Calculated properties

Formula & Symmetry & System & Theory & Remark & Formation energy [eV] \\
\hline
NbPdGe & P$\bar{6}$2m & neutral niobium on the germanium site (next to 3 Nb and 6 Pd), 27-atom cell, from the pure elements & SevenNet-l3i5 (machine-learned potential) & - & 1.60 \\
La$_2$Sb & P4/nmm & neutral vacant lanthanum site (5-fold site), 24-atom cell, La-rich & DFT (LDA) & doubtful: it includes the strain energy of another functional's geometry & 2.55 \\
Ba$_2$SnBi$_2$ & P4/mbm & neutral vacant tin site, 30-atom cell, from the pure elements & BEEF-vdW & doubtful: it includes the strain energy of another functional's geometry & 0.31 \\
NbIr$_8$ & I4/mmm & neutral niobium on the iridium site (next to 11 Ir and 1 Nb), 27-atom cell, Nb-rich & DFT-r2SCAN & - & -1.51 \\
Ta$_2$NbFe$_8$Ga & P3m1 & neutral vacant tantalum site (next to 12 Fe, 3 Ga and 1 Nb), 36-atom cell, from the pure elements & MACE-MPA-0 (machine-learned potential) & - & 3.18 \\
Tl$_2$HgSiTe$_4$ & I$\bar{4}$2m & neutral vacant silicon site, 32-atom cell, from the pure elements & mBEEF & doubtful: it includes the strain energy of another functional's geometry & 1.52 \\
Mo4S7Se & P3m1 & neutral Mo vacancy (site 4 of 4), 36-atom cell, from the pure elements & r2SCAN+D3(BJ) & - & 7.14 \\
Y$_6$Si$_2$PTe$_3$ & C2/m & neutral vacant tellurium site (site 1 of 2), 36-atom cell, from the pure elements & DFT-HSE06 & doubtful: it includes the strain energy of another functional's geometry & 4.19 \\